DFT results

| Formula | Symmetry | Case | Functional | Remark | Result |
|---|---|---|---|---|---|
| orthorhombic ordered NiGe$_{0.5}$Si$_{0.5}$ | Pmn2$_{1}$ | - | SCAN | - | volume 12.4 Å³ per atom |
| tetragonal AlAuSe$_{2}$ | P4$_{2}$/m | - | DFT-r2SCAN | doubtful: two programs disagree under PBEsol | volume 29.2 Å³ per atom |
| tetragonal CuKCs$_{4}$O$_{2}$Se | P4/mmm | - | DFT (LDA) | - | calculated smallest direct gap 0.614 eV |
| In4GaSb5 | Imm2 | -2.4% biaxial strain in the (001) plane | DFT-r2SCAN | - | lowest optical phonon at the zone centre (negative if imaginary) 34.91 cm⁻¹ |